First-principles data

La₂Sn₅ (space group Cmmm, #65)
functional: DFT (r2SCAN)
formation energy from the elements: -0.64 eV atom⁻¹

Cs3GaTe3 (space group P-62m)
functional: hybrid DFT (HSE06)
calculated min. direct gap: 2.83 eV

Lu₂Sc₂N₂S₃ (space group C2/m, #12)
functional: hybrid DFT (HSE06)
volume per atom: 18.7 Å³/atom

Ba₂Ge₅S₁₂ (space group P1, #1)
functional: r2SCAN+rVV10
density: 3.67 g/cm^3
energy above the convex hull of competing phases: 54 meV/atom
E_coh: 4.10 eV atom⁻¹